Calculated properties

Within G0W0 from r2SCAN (with r2SCAN's spin-orbit coupling added), tetragonal BiOI in P4/nmm is found to have a calculated E_g^dir (G0W0+SOC) of 2.44 eV and a calculated energy of the minimum direct gap above E_g in G₀W₀ with SO coupling of 0.09 eV. Within r²SCAN, BiAsO4 in P4/nbm is found to have a formation energy per atom of -1.4 eV atom⁻¹. In the lab, BiAsO4 (phase not stated) shows a formation enthalpy of -795.21 kJ/mol, or -1.3736 eV/atom (298.15 K). Within r2SCAN+rVV10, trigonal CaMn₂P₂ in P3̄m1 is found to have a formation energy per atom of -1.0 eV atom⁻¹. triclinic CdZn(SeCN)₄ in P1 was studied in r²SCAN, where its total (electronic + ionic) dielectric constant equals 5. Within r2SCAN+rVV10, trigonal NaZr₃AsS₄ in P3m1 is found to have a bandwidth of hyperbolic dispersion of 0.37 eV, a CIELAB chroma of 15, a L* of 52, a color coordinate a* of -2, a colour coordinate b* of -15 and a lowest principal plasma energy of 0.21 eV. InSe in C2/m was studied in r2SCAN+rVV10, where its conduction-band effective mass equals 0.19 m₀. When InSe (phase not stated) is measured, the electron mass is 0.143 m_e. Within r²SCAN, tetragonal ThPd₂Ge₂ in P4/nmm is found to have a calculated density of 10.34 g/cm3, a decomposition energy (negative if stable) of 8 meV/atom, an energy of cohesion of 5.21 eV atom⁻¹ and a DOS at the Fermi level of 0.37 per eV per atom. Within r²SCAN, tetragonal RbZn₄P₃ in P4/mmm is found to have a conduction-band effective mass of 0.25 m₀. Within r²SCAN, hexagonal CsTl(NO₃)₂ in P6̄m2 is found to have an ion-clamped dielectric constant of 2.51, a frequency of the lowest Γ-point optical mode of -54 1/cm and a highest optical phonon frequency for q → 0 including the nonanalytic term of 1447 1/cm. Within optB86b-vdW, rhombohedral Bi₂GeTe₄ in R3̄m is found to have a magnetic moment of 0.0 Bohr magnetons per atom. Within r²SCAN, orthorhombic NaBF₄ is found to have an ion-clamped dielectric constant of 1.75, a wavenumber of the softest optical phonon of 41 1/cm, a highest optical phonon frequency for q → 0 including the nonanalytic term of 1182 1/cm and an inverse effective dielectric constant (1/ε_∞ − 1/ε_0) of 0.326. LiMgAs in F-43m was studied in HSE06, where its calculated lowest direct bandgap equals 2.50 eV. Within r2SCAN+rVV10, rhombohedral SbI₃ in R3̄ is found to have a conduction-band effective mass of 1.00 m₀. hexagonal ScRh₆P₄ in P6̄ was studied in r²SCAN, where its cell volume per atom equals 14 Å³ per atom. Within r2SCAN+rVV10, hexagonal BaIn₂Sb₂ in P6̄m2 is found to have a cell volume per atom of 35 Å³ per atom. monoclinic LiC₂O₂ in C2/m was studied in r²SCAN, where its magnetic moment equals 0.0 Bohr magnetons per atom.